Calculated properties

A Ga atom (bonded to 5 O at 1.88 to 1.99 Å) in amorphous oxide of Ga and Zn in the atomic ratio 5:1 (quenched sample no. 6, free of defects) was studied in HSE06 on r2SCAN geometries (remark: such values missed their lab check; a learned potential made the glass), where its quadrupole coupling C_Q of ⁷¹Ga equals 15.3 MHz.
the deprotonation of [Hf(C2O4)2(H2O)4] in water to give [Hf(C2O4)2(OH)(H2O)2]⁻, H2O and H⁺ (ligand, in any protonation state: oxalate) was studied in PBE0-D3(BJ)/SMD//B3LYP-D4 with no outer waters and a literature proton hydration energy (remark: the same calculation in ωB97M-V/SMD missed its lab check; the method's mean absolute error on like measurements is 4.1 log units), where its pKa at 25 °C equals -1.8.
aqueous [TaO(C6H5O7)(OH)2]²⁻ (octahedral, singlet, ligand bound by 1 alcohol O and 2 carboxyl O, protonated at carboxyl O; ligand, in any protonation state: citrate) was studied in B3LYP-D4/C-PCM with 12 explicit outer waters, where its mean bond length from Ta to the ligand's alcohol O equals 2.036 Å, its mean bond length from Ta to the ligand's carboxyl O equals 2.208 Å, its mean bond length from Ta to oxo equals 1.806 Å, its mean bond length from Ta to hydroxide equals 1.963 Å, its number of hydrogen bonds donated to the outer waters equals 1 and its number of hydrogen bonds accepted from the outer waters equals 9.
the pre-reaction complex of the gas-phase protolysis NbCl5 + CH3CH2OH → Nb(CH3CH2O)Cl4 + HCl (spin singlet) was studied in r2SCAN-D4//ωB97X-D3(BJ) (remark: not checked against measurements), where its enthalpy at 298 K relative to the separated reactants equals -79.9 kJ/mol.
N2H4/fluorinated β-Ga2O3(010) (F_t 2.9 nm⁻², F_br 8.7 nm⁻²) (molecularly adsorbed at 0.73 per nm²) was studied in rev-vdW-DF2//r2SCAN+rVV10 (remark: not checked against measurements; the surface is metastable, as it has a lower form; a bond of the surface opens), where its adsorption energy (negative if bound) equals -2.08 eV.
Within r²SCAN, an O atom (bonded to 1 In, 1 Ga and 2 Zn; 2.50 Å from the defect) at an O vacancy with one H 2.6 Å away (charge -1; as H on metal; the missing O was bonded to 3 In and 1 Zn; the metals nearest to the vacant site are In at 1.8 Å, Zn at 2.3 Å, In at 2.3 Å, In at 2.6 Å and Zn at 2.8 Å) in amorphous In-Ga-Zn oxide (In:Ga:Zn = 2:1:3) (remark: such values missed their lab check; a learned potential made the glass; it may ionize in a larger cell; metals trap two of the electrons, and in HSE06 such forms are almost never as stable as charge +1) is found to have a quadrupole coupling C_Q of ¹⁷O of -2.87 MHz and a field-gradient asymmetry η of 0.32.
Within PBEsol on r2SCAN geometries, Au at the Si position in NbSi2 (P6_222, No. 180) (chemical potentials bounded by the elemental phases or spontaneous vacancy formation, competing compounds not considered) (remark: not checked against measurements) is found to have a solution energy (Nb-rich, Au from bulk Au) of 0.76 eV and a solution energy (Si-rich, Au from bulk Au) of 1.75 eV.
The etch step (*GeH)(*Si)2Si(OH) + H2O(g) + H2O(g) → (*GeH)(*Si)Si(OH)2 + *SiH + H2O(g) (H2O breaking the Si-Si back bond, with a second H2O as the proton's relay) on Si0.5Ge0.5(100) with Si–OH and Ge–H on every dimer, alternating between the two sides of the row (Si site with initial bond lengths Si–O 1.66 Å, Si–Si 2.35 and 2.36 Å, Si–Ge 2.47 Å, cleavage of the 2.36 Å bond, 1.22 nm² surface cell) was studied in r2SCAN+rVV10 (remark: one random arrangement of the alloy), where its length of the new Si-O bond in the product equals 1.65 Å and its length of the new Si-H bond in the product equals 1.49 Å.
Within r²SCAN, Al at the Mg position paired with Li at the Mg position in MgO (Fm-3m, No. 225) (most stable geometry for each charge state) (remark: not checked against measurements) is found to have a lowest principal value of the elastic dipole (positive if it expands the crystal) (charge 0) of -5.8 eV, a middle principal value of the elastic dipole (positive if it expands the crystal) (charge 0) of -4.7 eV and a highest principal value of the elastic dipole (positive if it expands the crystal) (charge 0) of -4.6 eV.
The etch step *AlCl2 + HCl(g) → *AlCl2-Cl + H (on 1 Cl) (HCl splitting its H-Cl bond; once the site has reacted with 2 HCl) on adsorbate-free (1-102) surface of alpha-phase Al2O3 (simulation box with 1.22 nm² in-plane area) was studied in HSE06-D3(BJ)//r2SCAN+rVV10, where its calculated gap of the thin slab with its surface states (before the step) equals 5.81 eV, its highest occupied level of the slab (before the step, relative to vacuum) equals -7.75 eV, its lowest unoccupied level of the slab (before the step, relative to vacuum) equals -1.94 eV and its calculated gap of the thin slab with its surface states (at the transition state) equals 5.82 eV.
An O atom (of a hydroxyl; neighbours Ga at 1.86 Å (which has 5 O), In at 2.26 Å (6 O); H at 0.982 Å; 0.98 Å from the defect) at interstitial H (charge +1; as a hydroxyl; nearest metals Ga at 2.3 Å, Ga at 2.5 Å, Ga at 2.7 Å, In at 2.9 Å and In at 3.1 Å) in amorphous oxide of In and Ga in the atomic ratio 1:5 was studied in r2SCAN with a full core hole (remark: such values missed their lab check; a learned potential made the glass), where its shift of the onset of the O K-edge absorption (relative to the same atom without the defect) equals 1.14 eV and its shift of the centroid of the O K-edge absorption (relative to the same atom without the defect) equals 0.96 eV.
Within HSE06 on r2SCAN+rVV10 geometries, a 5-layer stack of InSe in AbbA BccB AbbA BccB CaaC stacking (site order: bottom to top, uppercase = anion) (remark: not checked against measurements) is found to have a conduction band minimum relative to the vacuum above (at Γ) of -4.449 eV, a share of the conduction band minimum on layer 1 from the bottom of 13 %, a share of the conduction band minimum on layer 2 from the bottom of 24 %, a share of the conduction band minimum on layer 3 from the bottom of 26 %, a share of the conduction band minimum on layer 4 from the bottom of 23 % and a share of the conduction band minimum on layer 5 from the bottom of 14 %.
Within HISS, vacant O site in amorphous Ga–Zn oxide (Ga:Zn = 1:5) (150-atom cell, configuration 6) (remark: a learned potential made the glass; not checked against measurements) is found to have a transition level below conduction band (+2/0, between each charge's most stable site) of 0.05 eV.
Within HSE, vacant O site near the boundary between non-crystalline La2O3 and non-crystalline SiO2 (1.6 Å deep in the a-SiO2 layer measured from interface 1, bonded to 2 Si) (remark: one site in one model; the defect moves or rebonds away from this site; not converged with the cell's size; this method missed its lab check) is found to have a transition level above valence band of amorphous La2O3 (+2/0) of 2.52 eV, a transition level below conduction band of amorphous La2O3 (+2/0) of 2.20 eV, a transition level above valence band of amorphous SiO2 (+2/0) of 4.56 eV and a transition level below conduction band of amorphous SiO2 (+2/0) of 2.92 eV.
Within r²SCAN, vacancy-mediated migration of Pt in NbN (P-6m2, No. 187) (N-site substitutional–vacancy pair, vacancy also on the N site) is found to have a Bader charge of Pt (at the transition state) of -0.99 e, a magnetic moment of Pt (at the transition state) of 0 μB, a relaxation volume (at the transition state) of 19.2 Å³, a shortest Pt-N distance (at the transition state) of 2.11 Å and a shortest Pt-Nb distance (at the transition state) of 2.37 Å.
Within r²SCAN, an O atom (bonded to 3 Ga and 1 Zn; 3.02 Å from the defect) at an O vacancy (charge 0; the missing O was bonded to 3 Ga; nearest metals Ga at 1.5 Å, Ga at 1.9 Å, Ga at 2.2 Å, Ga at 3.1 Å and Zn at 3.4 Å) in amorphous oxide of Ga and Zn in the atomic ratio 2:1 (remark: such values missed their lab check; a learned potential made the glass; includes a lasting rearrangement of the glass) is found to have a quadrupole coupling C_Q of ¹⁷O of -2.02 MHz and a field-gradient asymmetry η of 0.57.
the dissociation of adsorbed Al(CH3CH(CH2)CH3)3 into Al(CH3CH(CH2)CH3)2* plus CH3CH(CH2)CH3* on mixed Al/Ni-terminated NiAl(110) preloaded with 7.3 CO per square nanometre (slab area 1.64 × 10⁻¹⁴ cm² per cell) was studied in RPBE//rev-vdW-DF2 (remark: it may split as it lands; the barrier may be far too high, as the top wasn't joined to the reactant; no saddle, as the path falls straight to the products; the reactant is unbound in this method, so this means little), where its energy of the proposed path's top above the adsorbed reactant equals 1.53 eV.
Within rev-vdW-DF2, the band of the symmetric C-H stretch of CH3 bonded to Si (one mode per cell) at the reacting site before the step SiMe3* → SiMe2* + Me* (earlier: SiMe3(NMe2) dissociates at its bond to NMe2) on bare (0001)-oriented Ru (computational cell 1.0 nm² in area) is found to have a mean length of the stretching bonds of 1.105 Å.
Co at the Zr position in monoclinic ZrO2 (P2_1/c, No. 14) (charge 0, spin 5/2, about C1 symmetry, nucleus: O with 2 Zr at 2.02 to 2.03 Å and 1 Co at 2.06 Å, 2.06 Å from the atom with the most spin) was studied in r2SCAN on HSE06 geometries (remark: in a test radical the isotropic part was over 25% off the all-electron value), where its isotropic ¹⁷O hyperfine coupling a equals -11.7 MHz and its axial ¹⁷O hyperfine coupling b (A∥ = a + 2b) equals -4.49 MHz.
Within rev-vdW-DF2, an ordered monolayer of the amine C8H19N (R-NH2 → RNH2*, R = octyl) on Pd(111) (clean surface) (4.36 molecules per square nanometre, with 2 in the computational cell) (remark: not checked against measurements; r2SCAN+rVV10's magnetism here may be an artefact) is found to have a reaction energy per molecule (from the uncoated surface and the gas, negative if favourable) of -1.48 eV, a reaction energy per area (from the uncoated surface and the gas, negative if favourable) of -6.5 eV/nm² and a work function of the uncoated surface of 5.56 eV.
polar orthorhombic (Pca21) ZrO2 with Si on 3.12% of the cation sites and Sn on 3.12% of the cation sites (stress-free, one quasi-random Zr30SiSnO64 cell) was studied in r2SCAN+rVV10, where its density equals 5.986 g/cm³ and its effective polar phonon frequency equals 295 cm-1.
Ta diffusion along the coincidence interface of Cu(111) with β-Si3N4(0001) (matched at 9:1 surface cells, rotated by 0°, Si3N4 strained by -0.3% and -0.3%) was studied in GGA-PBEsol (remark: the same calculation in r2SCAN missed its lab check; an idealized interface), where its migration barrier of the pair of substitutional Ta and a vacancy on Cu sites (along [-101]) equals 1.38 eV, its migration barrier of the pair of substitutional Ta and a vacancy on Cu sites (along [1-21]) equals 1.38 eV, its migration barrier of the Ta interstitial or interstitialcy (along [-101]) equals 1.20 eV and its migration barrier of the Ta interstitial or interstitialcy (along [1-21]) equals 1.20 eV.
Within optB86b-vdW on r2SCAN geometries, vacancy-mediated migration of In in V2AlC (P6_3/mmc, No. 194) (Al-site substitutional–vacancy pair, vacancy also on the Al site) (remark: not checked against measurements; activation energies built on it missed their lab check) is found to have a migration barrier (within the (001) plane) of 0.74 eV and a top of the highest hop in which the guest moves (above the lowest guest-vacancy pair) of 0.60 eV.
gaseous VEt4 (name: tetraethylvanadium) was studied in binary-encounter-Bethe (BEB) theory on Hartree-Fock orbitals with an ωB97M-V threshold (remark: not checked against measurements), where its total electron-impact ionization cross section at 8 eV equals 0.0926 Å², its total electron-impact ionization cross section at 10 eV equals 0.292 Å², its total electron-impact ionization cross section at 12 eV equals 1.14 Å², its total electron-impact ionization cross section at 15 eV equals 3.29 Å², its total electron-impact ionization cross section at 20 eV equals 9.11 Å² and its total electron-impact ionization cross section at 30 eV equals 17.6 Å².